Task: estimate the HSE06 on r2SCAN geometries result for an O atom (bonded to 1 In, 1 Ga and 2 Zn; 2.93 Å from the defect) at interstitial H (charge +1; as a hydroxyl; nearest metals Zn at 2.4 Å, In at 2.6 Å, In at 2.9 Å, In at 3.1 Å and Ga at 3.2 Å) in a-InGaZnO₄ (low density, 5.24 g/cc) (remark: such values missed their lab check; a learned potential made the glass; the sign means little, as η is near 1).
Answer: ¹⁷O quadrupole coupling constant (C_Q) 2.31 MHz